r2SCAN+rVV10 predicts that La2PdS3 (C2/c) has an effective mass of electrons at an angle of 11° to the crystallographic c axis of 0.19 m₀, an effective mass of conduction electrons along a direction inclined 11° to the reciprocal lattice vector a* of 0.43 m₀ and an electron effective mass along the b axis of 0.76 m₀. r2SCAN+rVV10 gives C16H28Cl2Pt (P-1) an electron effective mass me* (19° off the b-axis) of 6.9 m₀, an electron effective mass at 32° from [1−11] of 14 m₀ and an electron effective mass at 5° from [10−1] of 18 m₀. r2SCAN+U gives SrMgNiF6 (P-31c) an in-plane electron effective mass m*ab of 45 m₀. r2SCAN+rVV10 gives Cs4CeSm3S8 (R-3m) an in-plane electron effective mass m*ab of 0.52 m₀ and a me* along c of 0.63 m₀. r2SCAN+rVV10 gives C20H25NO4 (P1) an electron effective mass me* (2° off the b-axis) of 2.2 m₀ and an a-axis electron effective mass of 11 m₀. r2SCAN+rVV10 predicts that Tl2TiS3 (P2_1/m) has an electron effective mass along the b axis of 0.77 m₀, an electron effective mass at 5° from [10−1] of 2.8 m₀ and an electron effective mass at 10° from [101] of 13 m₀. r2SCAN predicts that SrSiF (R-3m) has an in-plane electron effective mass m*ab of 0.23 m₀ and a me* along c of 2.6 m₀. r2SCAN+U predicts that Li3Mg2WO6 (C2/m) has an a-axis electron effective mass of 1.6 m₀, an effective electron mass along c* of 12 m₀ and an electron effective mass along the b axis of 15 m₀. r2SCAN+U gives V4Mo2O13 (P1) a me* at 41° from the (010) plane normal of 2.4 m₀, an electron m* at 14° relative to the a–b plane normal of 13 m₀ and an electron effective mass at 41° from the a axis of 18 m₀. r2SCAN+U gives α-cobalt metavanadate (C2/m) an electron effective mass along the b axis of 2.4 m₀, an electron effective mass at 4° from the a axis of 11 m₀ and an electron m* at 4° relative to the a–b plane normal of 35 m₀. r2SCAN predicts that BaNb2O3(PO4)2 (R-3c) has an in-plane electron effective mass m*ab of 2.1 m₀. r2SCAN+U gives Ba5Nd8Mn4O21 (I4/m) an in-plane electron effective mass m*ab of 4.6 m₀ and a me* along c of 1.2 m₀. r2SCAN+rVV10 predicts that HgGaSCl (P3m1) has an in-plane electron effective mass m*ab of 0.23 m₀ and a me* along c of 0.35 m₀. r2SCAN+rVV10 predicts that AgCuHgI4 (P222) has an a-axis electron effective mass of 0.27 m₀, an electron effective mass along the b axis of 0.29 m₀ and a me* along c of 0.29 m₀. r2SCAN+rVV10 predicts that Tl2Sc2PaSe6 (C2/m) has an electron effective mass along the b axis of 2.4 m₀, an electron effective mass at 3° from the a axis of 3.0 m₀ and an electron m* at 3° relative to the a–b plane normal of 5.8 m₀. r2SCAN+U gives FrFePO4·6H2O (Imm2) an a-axis electron effective mass of 0.47 m₀, a me* along c of 0.47 m₀ and an electron effective mass along the b axis of 0.48 m₀.